Sb_Te (site 3 of 6) in triclinic Cd4Hg3SeTe6 (space group P1) (substitution level 1/12) was studied in r²SCAN, where its cell parameter a equals 4.601 Å, its unit cell dimension b equals 10.28 Å, its lattice parameter c equals 11.23 Å, its mean distance between the dopant and its 4 nearest neighbours equals 2.754 Å and its relative variation of the volume per atom equals -0.290 %.
Within GGA-PBEsol, Cs_Ba in hexagonal barium nickel trioxide (BaNiO3) (space group P63mc) (substitution level 1/6) is found to have a cell parameter a of 5.651 Å, a lattice parameter c of 4.801 Å, a mean distance between the dopant and its 18 nearest neighbours of 3.171 Å and a relative variation of the volume per atom of 2.518 %.
trigonal palladium tin telluride Pd6SnTe2 (space group P31m) was studied in GGA-PBEsol, where its cell parameter a equals 7.423 Å and its lattice parameter c equals 3.251 Å.
Ba2HfZrS6 (space group P4mm) was studied in GGA-PBEsol, where its cell parameter a equals 7.023 Å, its lattice parameter c equals 4.966 Å, its mass density equals 4.995 g/cm^3, its mean nearest-neighbor separation equals 2.678 Å and its Zr–neighbour distance averaged over the 6 closest atoms equals 2.488 Å.
Within r²SCAN, In substituting for Zn (site 5 of 5) in CdZn5S2Se4 (space group P1) (1 in 10) is found to have a cell parameter a of 4.075 Å, a unit cell dimension b of 6.971 Å, a lattice parameter c of 10.63 Å, a mean distance between the dopant and its 4 nearest neighbours of 2.669 Å and a relative variation of the volume per atom of 3.450 %.
Within r²SCAN, Si_Ga (next to 2 As and 2 Sb) in tetragonal Ga4AsSb3 (space group P-4m2) (substitution level 1/16) is found to have a cell parameter a of 4.278 Å, a lattice parameter c of 11.95 Å, a mean distance between the dopant and its 4 nearest neighbours of 2.534 Å and a relative variation of the volume per atom of 0.292 %.
Within r²SCAN, W substituting for Nb (site 2 of 2) in HfNb2Mo3N6 (space group P312) (1 in 6) is found to have a cell parameter a of 5.030 Å, a lattice parameter c of 5.754 Å, a mean distance between the dopant and its 6 nearest neighbours of 2.193 Å and a relative variation of the volume per atom of -0.425 %.
Be_Mg (2-fold site) in monoclinic magnesium heptaboride (MgB7) (space group C2/m) (substitution level 1/8) was studied in r²SCAN, where its cell parameter a equals 10.06 Å, its unit cell dimension b equals 10.45 Å, its lattice parameter c equals 5.951 Å, its mean distance between the dopant and its 2 nearest neighbours equals 1.928 Å and its relative variation of the volume per atom equals 0.097 %.
hexagonal intermetallic La3Au2Ag3 (space group P-62m) was studied in r²SCAN, where its cell parameter a equals 7.601 Å, its lattice parameter c equals 4.085 Å, its mass density equals 9.214 g/cm^3, its mean nearest-neighbor separation equals 3.052 Å and its shortest interatomic distance equals 3.004 Å.
Au_Ag (next to 10 Ag and 2 As) in tetragonal silver arsenide Ag8As (space group I4/mmm) (substitution level 1/24) was studied in r²SCAN, where its cell parameter a equals 8.721 Å, its lattice parameter c equals 4.137 Å, its mean distance between the dopant and its 12 nearest neighbours equals 2.920 Å and its relative variation of the volume per atom equals 0.052 %.
Pd_Y (site 1 of 2) in cubic yttrium sesquioxide (substitution level 1/16) was studied in GGA-PBEsol, where its cell parameter a equals 10.50 Å, its mean distance between the dopant and its 6 nearest neighbours equals 2.182 Å and its relative variation of the volume per atom equals -1.201 %.
tetragonal intermetallic BaZn2Ga6 (space group P4/mmm) was studied in r²SCAN, where its cell parameter a equals 4.832 Å and its lattice parameter c equals 7.791 Å.